## short-circuited TiN(111)/Al<sub>0.67</sub>Sc<sub>0.33</sub>N(0001)/TiN(111) capacitor with a wurtzite film and Ti-terminated electrodes, 8 cation planes thick, ordered alloy with zigzag chains of the rarer cation, rock-salt TiN strained to fit the film, abrupt single-domain model, polarized from bottom to top, with one added H atom in the layer of cation plane 7 from the bottom, one per 55 Å², neutral cell
PBEsol on r2SCAN+rVV10 geometries results
remark: not checked against measurements; the electrode is strained by up to 5.6%
E<sub>f</sub> of the added H vs. H<sub>2</sub> at 0 K (uncorrected): 0.65 eV